Computed values

crystal & space group & case & method & remark & result \\
\hline
gas-phase dissociative ionization e⁻ + SnHEt3 → SnEt3 + H⁺ + 2 e⁻ & - & - & CCSD(T)//ωB97X-D3(BJ) & not checked against measurements & thermochemical threshold E_th(0 K) 16.83 eV \\
C on N's site with added H near the interface of Si3N4 on the polar faces of GaN & - & interface 1 (Si3N4 on Ga-polar GaN(0001)), 1.4 Å into the GaN & r2SCAN meta-GGA & one site in one model; its depth differs with its charge; this method missed its lab check & N-H bond length, charge state 0 1.024 angstrom; harmonic-approximation N-H stretch wavenumber ν̃ at q = 0 3379 cm-1; fundamental N-H stretch frequency (anharmonic), charge state 0 3218 cm-1; harmonic N–D stretching frequency, charge state 0 2469 cm-1; anharmonic N-deuterium stretching vibrational frequency in the 0 charge state 2383 cm-1 \\
aqueous cleavage of the Si-Si bond of SiF2-Si on an edge of a ten-atom silicon cage capped with H, as on a (100) face (a cluster model of silicon), by water (helped by NH3) & - & 3 extra explicit H2O, [etchant] = 1 M, associative pathway & ωB97M-V/SMD//B3LYP-D4 & this method missed its lab check & Gibbs free energy of intermediate 3 (bond cleaved, new group on the central atom) relative to the separated reactants at 25 °C -4.3 kJ/mol; TS4 Gibbs energy ΔG referenced to the separate reactants at 25 °C (transfer of hydrogen) 3.1 kJ/mol; free energy of the product complex with respect to the isolated reactants at 25 °C -93.7 kJ/mol \\
a-In–Ga–Zn–O with cation ratio In:Ga:Zn = 4:1:1 & - & O atom (bonded to 3 In; 2.91 Å from the defect) at an O vacancy holding one H (charge +1; as H on metal; the missing O was bonded to 4 In; nearest metals In at 2.1 Å, In at 2.2 Å, In at 2.3 Å, In at 2.8 Å and In at 3.8 Å) & r2SCAN meta-GGA & such values missed their lab check; a learned potential made the glass & ¹⁷O quadrupolar coupling constant C_Q 4.85 MHz; EFG asymmetry parameter η 0.66 \\
cubic ruthenium monosilicide & Pm-3m & Ar(i) defect, Ar occupying the site of a dislodged Si atom, at 1 bar Ar partial pressure, if no compound precipitates & r2SCAN+rVV10 on rescaled r2SCAN geometries & not checked against measurements; the small cell strains the interstitial, raising its energy & log10 of the argon solubility (atoms per host atom) at 100 °C -188.8; log10 of the argon solubility (atoms per host atom) at 400 °C -107.3; log10 of the argon solubility (atoms per host atom) at 800 °C -69.5 \\
monoclinic zirconia & - & Cl(O)-Hf(Zr) associate, charge 0, spin 1/2, on the O site with 3 Zr at a mean 2.09 Å, about C1 symmetry, nucleus: Zr with 7 O at 2.06 to 2.29 Å, 5.58 Å from the atom with the most spin & DD-PBE0 on HSE06 geometries & - & net spin within the atom's Voronoi cell 0.004 electrons \\
the gas-phase ligand exchange GaH(C2H5)2 + BH3 → GaH2(C2H5) + BH2CH2CH3 & - & - & r2SCAN-D4//ωB97X-D3(BJ) & not checked against measurements & enthalpy change from reactants to products at 298 K -32.5 kJ/mol \\
short-circuited Mo(110)/wurtzite Al0.67Sc0.33N(0001)/Mo(110) capacitor & - & 8 cation planes thick, ordered alloy with zigzag chains of the rarer cation, bcc Mo strained to fit the film, single domain, with Ti in place of the metal of the electrode's first plane at its top interface, polarized away from the top interface, planes counted from the interface that the polarization points away from & r2SCAN+rVV10 & not checked against measurements & layer-resolved out-of-plane cation–anion polar shift (cation layer 1) 0.61 angstrom; layer-resolved out-of-plane cation–anion polar shift (cation layer 2) 0.53 angstrom; layer-resolved out-of-plane cation–anion polar shift (cation layer 3) 0.53 angstrom; layer-resolved out-of-plane cation–anion polar shift (cation layer 4) 0.54 angstrom; layer-resolved out-of-plane cation–anion polar shift (cation layer 5) 0.54 angstrom; layer-resolved out-of-plane cation–anion polar shift (cation layer 6) 0.53 angstrom \\